Simulation summary

carbon in place of silicon close to where SiO2 meets the polar surfaces of the 4H polytype of SiC, 1.3 Å into the amorphous SiO2 from interface 2, the C face, (000-1), of 4H-SiC against SiO2, at a site bonded to 4 O | HSE06 (remark: one site in one model; a metastable level; involves a charge that breaks a bond of the interface's own; this method missed its lab check; includes rebonding) | E_opt(-1 → 0) above EV of 4H-SiC 0.52 eV | E_relax after vertical transition (-1 → 0) 2.12 eV | ΔQ between the relaxed geometries of charge states 0 and -1 8.6 amu^½ Å